DFT results

According to transition-state theory on optB88-vdW//r2SCAN+rVV10, the reaction Ru(cymene)(chd) → Ru(cymene)* + chd* (Ru(cymene)(chd) = (1,3-cyclohexadiene)(p-cymene)ruthenium) on bare Co(0001) surface (1.47 nm² supercell, gas pressure 10 Pa) (remark: r2SCAN+rVV10 missed its lab check on sticking probabilities; a lower, reacted state exists) has an Arrhenius activation energy referenced to the adsorbed state at 250 °C of 0.86 eV, a log10(k/s⁻¹) from the adsorbed state at 250 °C of 5.5, a log10 of the reverse rate constant in s⁻¹ at 250 °C of -9.9 and a log10 of the reactive sticking probability at 250 °C of -1.5.
According to transition-state theory on optB88-vdW//r2SCAN+rVV10, the reaction Ru(EtCp)(dmpd) → C14H19Ru* + H* (by C-H scission; Ru(EtCp)(dmpd) = (2,4-dimethylpentadienyl)(ethylcyclopentadienyl)ruthenium) at a full inhibitor layer of acetylacetone (enol) (bound by Hacac → C5H7O2* + ½ H2; 2.7 per nm²), less one molecule per cell, on bare Cu(111) (1.48 nm² cell, gas at 10 Pa) (remark: not checked against measurements; the inhibitors move aside, over an unknown barrier; with estimated vibrations) has an Arrhenius activation energy referenced to the adsorbed state at 250 °C of 1.57 eV, a log10(k/s⁻¹) from the adsorbed state at 250 °C of -1.1, a log10 of the reverse rate constant in s⁻¹ at 250 °C of 6.0 and a log10 of the reactive sticking probability at 250 °C of -8.5.